Crystal  Symmetry  Case  Theory  Remark  Result
MgTiPd2  No. 65  -  r²SCAN-L  -  volume 15.8 Å³ per atom
SrMg5  P6/mmm  Pb substituting for Mg (6-fold site), 6.67% Pb  DFT (LDA)  -  density of states N(E) averaged over approximately E_F ± 0.4 eV 0.505 states/eV per atom
Co3Se4O10Cl2  No. 12  neutral Se vacancy defect (v_Se), 38-atom host supercell  DFT-PBEsol  -  net spin magnetisation per cell 18 Bohr magnetons; highest spin magnetic moment among all atomic sites 2.623 Bohr magnetons
CuHg2AlTe3Se  No. 7  -  DFT (LDA)  doubtful: it includes the strain energy of another functional's geometry  formation energy -0.23 eV atom⁻¹
Zn5S2SeTe2  No. 119  neutral interstitial Se (Se_i), 30-atom supercell, elemental reference states  DFT-r2SCAN  -  E_f 1.71 eV
(110)-oriented RuZn4 surface  No. 87  d_slab = 8.8 Å  DFT-PBEsol  -  density of states N(E) averaged over approximately E_F ± 0.2 eV 0.411 states/eV per atom
Pt3Si  No. 140  -  DFT-PBEsol  -  density of states N(E) averaged over approximately E_F ± 0.4 eV 0.384 states/eV per atom
PtPdSi  No. 129  -  MS-B86bl  -  density of states N(E) averaged over approximately E_F ± 0.4 eV 0.232 states/eV per atom
BaLaCuS3  Cmcm  -  PET-OMat-S+D3(BJ) (machine-learned potential)  -  formation energy -1.83 eV atom⁻¹
AlIn5Ga6O18  No. 1  -  DFT-r2SCAN  doubtful  directional harmonic mean hole mass ⟨1/m_h*⟩⁻¹ 5.664 m_e
TiV3S8  No. 71  -  DFT (LDA)  -  volume 16.8 Å³ per atom
YAlSi2  No. 164  -  DFT-PBEsol  -  theoretical band gap E_g 0.00 eV